According to r2SCAN meta-GGA, α-AgGaO2 has a theoretical density of 7.27 g/cm^3, a decomposition energy ΔE_d (compound minus competing phases) of -63 meV atom⁻¹ and a crystal binding energy relative to isolated atoms of 4.27 eV atom⁻¹.

According to r²SCAN+rVV10, ThCoAsH2 (space group P-6m2) has a theoretical density of 9.82 g/cm^3, a crystal binding energy relative to isolated atoms of 4.50 eV atom⁻¹ and a DOS at E_F of 0.156 per eV per atom.

At the r2SCAN meta-GGA level, Na2TlSb (space group Fm-3m) shows a theoretical density of 5.76 g/cm^3 and a crystal binding energy relative to isolated atoms of 2.11 eV atom⁻¹.

According to r2SCAN meta-GGA, HfB6 (space group Pm-3m) has a theoretical density of 6.18 g/cm^3, a decomposition energy ΔE_d (compound minus competing phases) of 549 meV atom⁻¹, a crystal binding energy relative to isolated atoms of 6.13 eV atom⁻¹ and a DOS at E_F of 0.20 per eV per atom.

At the r²SCAN+rVV10 level, Tl2S (space group Fd-3m) shows a theoretical density of 8.12 g/cm^3, a decomposition energy ΔE_d (compound minus competing phases) of 13 meV atom⁻¹ and a crystal binding energy relative to isolated atoms of 3.00 eV atom⁻¹. Experiment gives Tl2S (R-3) a density of 8460 kg/m³ (298 K) and a cohesive energy of 2.52 eV per atom (heats of formation).

At the r²SCAN+rVV10 level, NiMnO2(OH)2 (space group C2/m) shows a theoretical density of 4.41 g/cm^3, a decomposition energy ΔE_d (compound minus competing phases) of 17 meV atom⁻¹ and a crystal binding energy relative to isolated atoms of 4.56 eV atom⁻¹.

At the DFT (PBE) level, Rb2PdTe2 (space group Immm) shows a theoretical density of 4.84 g/cm^3, a decomposition energy ΔE_d (compound minus competing phases) of -14 meV atom⁻¹ and a crystal binding energy relative to isolated atoms of 2.82 eV atom⁻¹.

At the r²SCAN+rVV10 level, TlAl2AsO6 (space group P312) shows a theoretical density of 5.21 g/cm^3, a decomposition energy ΔE_d (compound minus competing phases) of 79 meV atom⁻¹ and a crystal binding energy relative to isolated atoms of 5.26 eV atom⁻¹.

At the r²SCAN+U level, K2Fe2Cr3O9 (space group P2) shows a theoretical density of 3.94 g/cm^3, a decomposition energy ΔE_d (compound minus competing phases) of 34 meV atom⁻¹ and a DOS at E_F of 0.09 per eV per atom.

According to r²SCAN+rVV10, ScCrBr6 (space group P-31c) has a theoretical density of 4.21 g/cm^3, a decomposition energy ΔE_d (compound minus competing phases) of 12 meV atom⁻¹ and a crystal binding energy relative to isolated atoms of 3.61 eV atom⁻¹.

At the r2SCAN meta-GGA level, BaSrTi2O6 (space group Cm) shows a theoretical density of 5.55 g/cm^3, a decomposition energy ΔE_d (compound minus competing phases) of 1 meV atom⁻¹ and a crystal binding energy relative to isolated atoms of 6.45 eV atom⁻¹.

At the DFT (PBE) level, Lu7Pt2S2 (space group Imm2) shows a theoretical density of 11.06 g/cm^3, a crystal binding energy relative to isolated atoms of 5.37 eV atom⁻¹ and a DOS at E_F of 0.77 per eV per atom.